Calculated properties

1. rhombohedral As2 Ge3 Se6 [R-3m, rhombohedral]: r²SCAN+rVV10 mean Bader basin volume (Ge) 17.3 Å³, mean Bader basin volume (As) 18.2 Å³, mean Bader basin volume (Se) 26.4 Å³
2. tetragonal Al2 Co1 Cr1 Ir2 V2 [P-4m2, tetragonal]: r²SCAN field gradient Vzz (Al) -0.52 ×10²¹ V/m², field gradient's asymmetry (Al) 0.75, quadrupole coupling size (Al) 1.86 MHz, highest NQR line (Al) 0.512 MHz
3. tetragonal Au2 Hf1 Zn1 [P4/mmm, tetragonal]: r²SCAN calculated band gap with spin-orbit coupling 0.00 eV
4. monoclinic Ag2 Cr2 S6 Si1 [C2/m, monoclinic]: r²SCAN field gradient Vzz (Si) -1.05 ×10²¹ V/m², field gradient's asymmetry (Si) 0.19